{"formula": "amorphous InGaZnO₄ (a-InGaZnO₄)", "case": "Ga atom (bonded to 4 O; 3.12 Å from the defect) at interstitial H (charge -1; as a hydroxyl; nearest metals Zn at 2.3 Å, Ga at 2.3 Å, Ga at 2.5 Å, Ga at 2.6 Å and Zn at 2.9 Å)", "xc": "r2SCAN meta-GGA", "remark": "such values missed their lab check; a learned potential made the glass; it may ionize in a larger cell; metals trap two of the electrons, and in HSE06 such forms are almost never as stable as charge +1; the sign means little, as η is near 1", "gallium-71 quadrupolar coupling C_Q [MHz]": 8.8, "EFG asymmetry parameter η": 0.94}